Computed values

Compound & Symmetry & Functional & Result \\
\hline
Sc2NiPtC & P4/mmm & r2SCAN & g(EF) 0.53 per eV per atom \\
SrOs2P2 & I4/mmm & r2SCAN & ωp 3.68 eV; rms band velocity at the Fermi level 5.26 ×10⁵ m/s; ρ0λ product 20.1 ×10⁻¹⁶ Ω m²; smallest intraband plasma frequency 3.13 eV; largest intraband plasma frequency 3.92 eV; ρλ along the most favorable axis 18.2 ×10⁻¹⁶ Ω m² \\
orthorhombic PbN2S2 & P212121, orthorhombic & HSE06 & calculated direct gap Eg^dir 1.83 eV; calculated band gap with SOC 1.70 eV; calculated Eg^dir (with SOC) 1.79 eV \\
triclinic C9H7ClF3NO4S & P-1, triclinic & HSE06 & calculated band gap Eg 3.88 eV \\
orthorhombic Ca2Ag5Au4 & Fmmm, orthorhombic & r2SCAN & Fermi-level DOS projected onto Ca 3d orbitals (per eV per Ca atom) 0.26; Fermi-level DOS projected onto Ag 4d orbitals (per eV per Ag atom) 0.046; Fermi-level DOS projected onto Au 5d orbitals (per eV per Au atom) 0.047 \\
triclinic C17H14O6 & P-1, triclinic & r2SCAN+rVV10 & electron band mass 15.00 m_0 \\
triclinic C14H18Cu2N2O14 & P-1, triclinic & HSE06 & largest magnitude of the magnetisation integrated over one Cu-centred atomic sphere 0.76 Bohr magnetons \\
SrGeSeO6 & P312 & r2SCAN & elastic stiffness C11 279 GPa; elastic stiffness C12 111 GPa; elastic stiffness C13 57.4 GPa; elastic stiffness C33 151 GPa; elastic stiffness C44 48.3 GPa; elastic stiffness C15 -23.2 GPa \\
NaTlIrF6 & P-31c & r2SCAN & magnetization 0.071 T \\
monoclinic Rb2BaHgF8 & P2/m, monoclinic & r2SCAN & density of states effective mass for electrons 13 m_0; effective density of states in the conduction band at 300 K 1.2e+21 per cm³; CB1–CB2 separation within the CBM spin channel 0.33 eV; absolute energy difference between the majority- and minority-spin conduction band edges 4.65 eV; effective mass of holes 11 m_0; DOS effective mass m*_DOS (holes) 16 m_0 \\
trigonal Sc2Ag3Zn4 & P-3m1, trigonal & r2SCAN & unscreened free-carrier plasma energy ħω_p 4.11 eV; minimum principal-axis bare plasma energy ħω_p,min 3.87 eV; first (lowest) plasmon energy 11.66 eV; −ε1/ε2 at 633 nm 0.39; total solar absorptance of an opaque surface 40 %; visible transmittance T_vis at a film thickness of 10 nm 32 % \\
ZnCl2 & P42/nmc & r2SCAN+rVV10 & number of electrons in occupied 3d states per Zn atom 10; centroid of the occupied Zn 3d PDOS (E_VBM = 0) -5.05 eV; number of electrons in occupied 3p states per Cl atom 5.6; centroid of the occupied Cl 3p PDOS (E_VBM = 0) -1.70 eV \\